Calculated properties

| Formula | System | Theory | Remark | Result |
|---|---|---|---|---|
| substitutional Sc on the Si site 2.8 Å below the Si/Ti-terminated C54-TiSi<sub>2</sub>(131) surface | axes a < b < c | RPBE on rescaled rev-vdW-DF2 geometries | the same calculation in rev-vdW-DF2 missed its lab check on pure metals | E<sub>f</sub>(Sc_Si) with respect to solid Sc and Si 0.97 eV; ΔE<sub>seg</sub> (this site minus the equivalent site at 4.6 Å depth) -0.12 eV |
| bare Ir(111) | N atom (in C8H20N2Si; bonded to 2 C and Si, and to Ir of the surface) of reacted SiH2(NEt2)2 (split into C8H20N2Si (on Ir) and 2 × H (on Ir)), coverage 0.63 per nm² | PBEsol ΔSCF on r²SCAN+rVV10 geometries | not checked against measurements; other products may be lower | core-level N 1s binding-energy shift (relative to N bonded to 2 C and Si in gaseous SiH2(NEt2)2, after adding the adsorbate-free surface's work function) 0.89 eV |